First-principles data

Q: What does r2SCAN+D3(BJ) give for ordered GaTe0.5Se0.5 [#156]?
A: The heat of formation is -0.5 eV atom⁻¹.

Task: estimate the SevenNet-l3i5 (machine-learned potential) result for K4BeP2 [#166].
Answer: heat of formation -0.4 eV atom⁻¹

Q: What does PBE give for ordered Ca0.5Ba0.5TiO3 [#123]?
A: The heat of formation is -3.1 eV atom⁻¹.

Q: What does r²SCAN give for PtPdSi2 [#31] (remark: doubtful: it includes the strain energy of another functional's geometry)?
A: The heat of formation is -0.6 eV atom⁻¹.

Task: estimate the r²SCAN result for LiLaHfZrO6 [#82] (remark: doubtful: it includes the strain energy of another functional's geometry).
Answer: heat of formation -3.5 eV atom⁻¹

Q: What does PBEsol give for ordered Sr0.5Ba0.5Hf0.5Ti0.5O3 [#123]?
A: The heat of formation is -3.4 eV atom⁻¹.

Q: What does r²SCAN give for KFe2BiAs [#107] (remark: doubtful: it includes the strain energy of another functional's geometry)?
A: The heat of formation is -0.1 eV atom⁻¹.

Q: What does PBEsol give for ordered Mg0.5Zn0.5HfO3 [#146] (remark: doubtful: it includes the strain energy of another functional's geometry)?
A: The heat of formation is -3.0 eV atom⁻¹.

Q: What does r²SCAN give for Ta6AlGeC4 [#187]?
A: The heat of formation is -0.6 eV atom⁻¹.

Q: What does LDA give for Pb3ZrTi2O9 [#99]?
A: The heat of formation is -2.7 eV atom⁻¹.

Q: What does RPBE give for MgO [Pm-3n]?
A: The heat of formation is -2.5 eV atom⁻¹.
Experiment gives MgO (Fm-3m) a formation enthalpy of -601.6 kJ/mol.

Task: estimate the r²SCAN result for In2Ga2PAs3 [R3m].
Answer: heat of formation -0.4 eV atom⁻¹

Q: What does PBE give for AuFeSe2 [#38]?
A: The heat of formation is 0.2 eV atom⁻¹.

Task: estimate the SevenNet-0 (machine-learned potential) result for Nb2WCN2 [P3m1].
Answer: heat of formation -0.5 eV atom⁻¹

Q: What does r²SCAN give for NiCuAl2 [#160] (remark: doubtful: it includes the strain energy of another functional's geometry)?
A: The heat of formation is -0.1 eV atom⁻¹.

Q: What does r²SCAN give for a 2D form of ordered GaSe0.5S0.5?
A: The heat of formation is -0.7 eV atom⁻¹.

Q: What does MACE-MPA-0+D3(BJ) (machine-learned potential) give for CaSrZr2O6 [Cmmm]?
A: The heat of formation is -3.4 eV atom⁻¹.

Task: estimate the PBE result for Y3Sc4N7 [#12] (remark: doubtful: it includes the strain energy of another functional's geometry).
Answer: heat of formation -1.9 eV atom⁻¹

Q: What does WC give for Ni4InBi [#216]?
A: The heat of formation is 0.2 eV atom⁻¹.

Task: estimate the PBE+U result for KCaCoF6 [#1].
Answer: heat of formation -3.1 eV atom⁻¹

Q: What does PBE give for CrMn2GaN [P4/mmm]?
A: The heat of formation is -0.3 eV atom⁻¹.

Task: estimate the LDA result for Ga4PNSb2 [#82].
Answer: heat of formation -0.2 eV atom⁻¹

Q: What does LAK give for K2NbSbO6 [#225] (remark: doubtful: it includes the strain energy of another functional's geometry)?
A: The heat of formation is -2.3 eV atom⁻¹.

Q: What does r²SCAN give for Ti4Mo2CN [#164]?
A: The heat of formation is -0.7 eV atom⁻¹.